Simulation summary

- Rb2Cr2SnSe6 (space group C2/m): r2SCAN+rVV10 formation energy -0.97 eV per atom
- Ag3PtHf2 (space group P4mm): r2SCAN formation energy -0.36 eV per atom
- PtNb2Se4S2 (space group C2/m): r2SCAN+rVV10 formation energy -0.86 eV per atom
- Cs3KTl2Br6 (space group C2/m): r2SCAN+rVV10 formation energy -1.64 eV per atom
- LaO (space group Fddd): r2SCAN+rVV10 formation energy -3.06 eV per atom
- NaLi2TaO4 (space group I-42m): r2SCAN formation energy -2.58 eV per atom
- V3Nb2As2 (space group C2/m): r2SCAN formation energy -0.49 eV per atom
- high-pressure UO3: r2SCAN formation energy -3.22 eV per atom [measured: UO3 (γ): formation enthalpy -1223.8 kJ/mol (298.15 K)]
- LaAu11Ga (space group C2/m): r2SCAN formation energy -0.28 eV per atom
- Tl2K2Te2Se (space group C2/m): r2SCAN+rVV10 formation energy -0.71 eV per atom
- Al2Ir2Si (space group P-3m1): r2SCAN formation energy -0.80 eV per atom
- TcGd6O12 (space group R-3): r2SCAN formation energy -3.29 eV per atom
- Ag4AuZn8 (space group Pmm2): r2SCAN formation energy -0.03 eV per atom
- GaZn3Sr3 (space group C2/m): r2SCAN formation energy -0.29 eV per atom
- Sc3AgRb2F12 (space group R-3m): r2SCAN formation energy -3.64 eV per atom
- NbTi2Ba3O9 (space group P-3m1): r2SCAN+U formation energy -3.36 eV per atom
- Th2YCs3Se6 (space group C2/m): r2SCAN+rVV10 formation energy -1.86 eV per atom
- Sc8Fe2In (space group Imm2): r2SCAN formation energy -0.07 eV per atom
- Mn8Ca6Sr2O21 (space group P1): r2SCAN+U formation energy -2.52 eV per atom
- Hf7As2P2 (space group Imm2): r2SCAN formation energy -1.04 eV per atom
- AlZnCa (space group Imm2): r2SCAN formation energy -0.34 eV per atom
- Sc6Pt5Sn (space group P2/m): r2SCAN formation energy -1.17 eV per atom
- LaAu5In (space group P4/nmm): r2SCAN formation energy -0.57 eV per atom
- PdRh2Sr8 (space group P-1): r2SCAN formation energy -0.21 eV per atom